We ran r²SCAN on the (110) surface of C15 ZrMo2 (Fd-3m) (ending in Mo over ZrMo) and found that its workfunction is 3.76 eV.
When the (010) surface of Ti2Sn3 (Cmce) (ending in Sn over Ti, Sn, Ti, Sn and Sn) is calculated with r²SCAN, the Δz of surface Sn (positive away from the slab center) is 0.00 Å.
We ran HSE on the (112) surface of BaYFe2O5 (P4/mmm) (ending in Fe over 2 O, from the bulk band edges) and found that its ionization energy is 3.29 eV.
We ran r²SCAN on sodium tetrahydrogallate (Cmcm, #63) and found that its distance to the convex hull is 0.0 meV/atom, its atomization energy per atom is 2.37 eV atom⁻¹ and its crystallographic density Dx is 2.06 g cm⁻³.